| Crystal | Space group | Method | Volume [A^3/atom] |
|---|---|---|---|
| intermetallic Ir₃PtCu₂Al₁₀ | Amm2 | r2SCAN | 14.0 |
| intermetallic MnPd₃Ni₄ | Immm | MACE-MPA-0 (machine-learned potential) | 13.1 |